Mn2IrCo2PdGa2 (P-4m2) by PBEsol => formation energy per atom -0.29 eV/atom
hexagonal Sb₂Te (P3̄m1) by r2SCAN+D3(BJ) => lattice constant a 4.308 Å, length of lattice vector c 17.76 Å, ρ_calc 6.476 g/cm³, mean nearest-neighbor separation 2.981 Å, smallest first-neighbour distance of tellurium 3.004 Å, first-shell Te bond distance (max.) 3.165 Å; vs observed: a = 4.25, c = 17.58 Å
Y₂AgCd (P4/mmm), +2.4% equibiaxial strain in (001) by BLYP => average DOS within approximately ±0.2 eV of the Fermi level 1.015 states/eV per atom, Fermi-surface average of vF 2.750 10⁵ m/s, half-trace of the in-plane stress tensor (compression negative) 1.606 GPa
AgSi₂Sb₂As (Cc) by PET-OMat-S (machine-learned potential) => lowest optical phonon frequency at Γ (imaginary shown as negative) 29.81 1/cm